amorphous SiO$_2$ with 4.1 OH/nm², tricarbonyl(2,3-dimethylbutadiene)ruthenium adsorbed on a full inhibitor layer of trimethoxy(propyl)silane (bound by Si(nPr)(OMe)3 + H* → SiC5H13O2* + CH4O; 2.8 per nm²), less one molecule per cell,, 1.45 nm² cell
functional: transition-state theory on r2SCAN+rVV10
remark: not checked against measurements; one patch of a glass that a learned potential made; the slab has a lower form; with estimated vibrations
Arrhenius parameter E$_a$ of molecular desorption at 250 °C: 0.79 eV
log10 of the pre-exponential factor for molecular desorption in s⁻¹ at 250 °C: 18.4
log10 of the molecular desorption rate constant in s⁻¹ at 150 °C: 9.0
log10 of the molecular desorption rate constant in s⁻¹ at 250 °C: 10.9
log10 of the molecular desorption rate constant in s⁻¹ at 350 °C: 12.1

bare tungsten(110), MoF6 adsorbed on a full inhibitor layer of acetic acid (bound by AcOH → C2H3O2* + ½ H2; 7.4 per nm²), less one molecule per cell,, 1.48 nm² cell
functional: transition-state theory on rev-vdW-DF2//r2SCAN+rVV10
remark: not checked against measurements; each molecule is taken to wait as the bound ion; the adsorbed precursor is ionized, so this holds only at about one per cell; with estimated vibrations
Arrhenius parameter E$_a$ of molecular desorption at 400 °C: 1.44 eV
log10 of the molecular desorption rate constant in s⁻¹ at 250 °C: 1.4
log10 of the molecular desorption rate constant in s⁻¹ at 400 °C: 4.6
log10 of the molecular desorption rate constant in s⁻¹ at 550 °C: 6.5

bare Ru(0001), (cyclopentadienyl)tris(dimethylamido)hafnium adsorbed on a full inhibitor layer of trichloro(propyl)silane (bound by Si(nPr)Cl3 → SiC3H7Cl* + 2 Cl*; 1.3 per nm²), less one molecule per cell,, 1.57 nm² cell
functional: transition-state theory on rev-vdW-DF2//r2SCAN+rVV10
remark: not checked against measurements; the inhibitors move aside, over an unknown barrier; with estimated vibrations
Arrhenius parameter E$_a$ of molecular desorption at 250 °C: 3.07 eV
log10 of the molecular desorption rate constant in s⁻¹ at 150 °C: -12.7
log10 of the molecular desorption rate constant in s⁻¹ at 250 °C: -5.7
log10 of the molecular desorption rate constant in s⁻¹ at 350 °C: -1.0

bare TiN(100), WCl5 adsorbed on a full inhibitor layer of aniline (bound by aniline → C6H6N* + ½ H2; 4.5 per nm²), less one molecule per cell,, 1.78 nm² cell
functional: transition-state theory on optB88-vdW//r2SCAN+rVV10
remark: not checked against measurements; the adsorbed precursor is ionized, so this holds only at about one per cell; with estimated vibrations
Arrhenius parameter E$_a$ of molecular desorption at 400 °C: 0.97 eV
log10 of the molecular desorption rate constant in s⁻¹ at 250 °C: 7.6
log10 of the molecular desorption rate constant in s⁻¹ at 400 °C: 9.7
log10 of the molecular desorption rate constant in s⁻¹ at 550 °C: 11.0

bare molybdenum(110), butyltrihydroxysilane adsorbed, 1.12 nm² cell
functional: transition-state theory on optB88-vdW//r2SCAN+rVV10
remark: not checked against measurements
Arrhenius parameter E$_a$ of molecular desorption at 250 °C: 1.70 eV
log10 of the molecular desorption rate constant in s⁻¹ at 150 °C: 0.4
log10 of the molecular desorption rate constant in s⁻¹ at 250 °C: 4.3
log10 of the molecular desorption rate constant in s⁻¹ at 350 °C: 6.9
log10 of the molecular desorption rate constant in s⁻¹ at 450 °C: 8.8

amorphous Ta$_2$O$_5$ with 4.7 OH/nm², MoF6 adsorbed, 1.27 nm² cell
functional: transition-state theory on optB88-vdW//r2SCAN+rVV10
remark: not checked against measurements; includes a surface proton's move; one patch of a glass that a learned potential made; the slab has a lower form
Arrhenius parameter E$_a$ of molecular desorption at 250 °C: 1.39 eV
log10 of the molecular desorption rate constant in s⁻¹ at 150 °C: 1.4
log10 of the molecular desorption rate constant in s⁻¹ at 250 °C: 4.6
log10 of the molecular desorption rate constant in s⁻¹ at 350 °C: 6.7
log10 of the molecular desorption rate constant in s⁻¹ at 450 °C: 8.2

a-Si$_3$N$_4$ surface bearing 4.3 NH$_2$ groups and 4.3 NH groups per nm², bis(ethylcyclopentadienyl)ruthenium adsorbed on a full inhibitor layer of CF3COOH (bound by CF3COOH + NH2* → C2O2F3* + NH3; 3.4 per nm²), less one molecule per cell,, 1.16 nm² cell
functional: transition-state theory on rev-vdW-DF2//r2SCAN+rVV10
remark: not checked against measurements; one patch of a glass that a learned potential made; the slab has a lower form; with estimated vibrations
Arrhenius parameter E$_a$ of molecular desorption at 250 °C: 0.63 eV
log10 of the molecular desorption rate constant in s⁻¹ at 150 °C: 10.7
log10 of the molecular desorption rate constant in s⁻¹ at 250 °C: 12.2

amorphous HfO2 with 6.7 OH per nm², pivalic acid adsorbed, 1.19 nm² cell
functional: transition-state theory on optB88-vdW//r2SCAN+rVV10
remark: not checked against measurements; one patch of a glass that a learned potential made
Arrhenius parameter E$_a$ of molecular desorption at 250 °C: 1.51 eV
log10 of the molecular desorption rate constant in s⁻¹ at 150 °C: 0.2
log10 of the molecular desorption rate constant in s⁻¹ at 250 °C: 3.7
log10 of the molecular desorption rate constant in s⁻¹ at 350 °C: 6.0
log10 of the molecular desorption rate constant in s⁻¹ at 450 °C: 7.6

amorphous Al$_2$O$_3$ with 7.2 OH/nm², dicarbonyl(cyclopentadienyl)cobalt adsorbed, 1.11 nm² cell
functional: transition-state theory on ωB97M-V//r2SCAN+rVV10
remark: not checked against measurements; includes a surface proton's move; one patch of a glass that a learned potential made; the slab has a lower form
Arrhenius parameter E$_a$ of molecular desorption at 250 °C: 0.77 eV
log10 of the molecular desorption rate constant in s⁻¹ at 150 °C: 8.8
log10 of the molecular desorption rate constant in s⁻¹ at 250 °C: 10.6
log10 of the molecular desorption rate constant in s⁻¹ at 350 °C: 11.8
log10 of the molecular desorption rate constant in s⁻¹ at 450 °C: 12.6

amorphous WO$_3$ with an OH density of 4.1 nm⁻², as a model of native W oxide, tetrakis(dimethylamido)hafnium adsorbed on a full inhibitor layer of bis(dimethylamino)dimethylsilane (bound by SiMe2(NMe2)2 + 2 H* → SiC4H13N* + C2H7N; 2.0 per nm²), less one molecule per cell,, 1.46 nm² cell
functional: transition-state theory on HSE06-D3(BJ)//r2SCAN+rVV10
remark: not checked against measurements; one patch of a glass that a learned potential made; with estimated vibrations
Arrhenius parameter E$_a$ of molecular desorption at 250 °C: 0.85 eV
log10 of the molecular desorption rate constant in s⁻¹ at 150 °C: 8.9
log10 of the molecular desorption rate constant in s⁻¹ at 250 °C: 10.9
log10 of the molecular desorption rate constant in s⁻¹ at 350 °C: 12.2

cobalt (0001) with 100% of its fcc hollows filled by adsorbed H, (dimethylamino)trimethylsilane adsorbed, 0.84 nm² cell
functional: transition-state theory on r2SCAN+rVV10
remark: not checked against measurements; another reaction may be faster
Arrhenius parameter E$_a$ of molecular desorption at 250 °C: 0.54 eV
log10 of the pre-exponential factor for molecular desorption in s⁻¹ at 250 °C: 16.7
log10 of the molecular desorption rate constant in s⁻¹ at 150 °C: 10.2
log10 of the molecular desorption rate constant in s⁻¹ at 250 °C: 11.5
log10 of the molecular desorption rate constant in s⁻¹ at 350 °C: 12.3
log10 of the molecular desorption rate constant in s⁻¹ at 450 °C: 12.9